CaCuSeF (P4/nmm), Ca and Cu on each other's sites, charge: 0; r2SCAN (remark: ends as another defect, in which an exchanged atom lies far from the site that it was given); close anti-site pair energy 3.78 eV
chromium dioxide (Pnma), Cr–O antisite pair, charge: 0; r2SCAN+U (remark: ends as another defect, in which an exchanged atom lies far from the site that it was given); close anti-site pair energy 4.50 eV
PuIr2 (Fd-3m), Ir and Pu on each other's sites, charge: 0; r2SCAN; close anti-site pair energy 3.43 eV
SrAl2O(BO3)2 (R-3c), Al–B antisite pair, charge: 0; r2SCAN (remark: ends as another defect, in which an exchanged atom lies far from the site that it was given); close anti-site pair energy 2.09 eV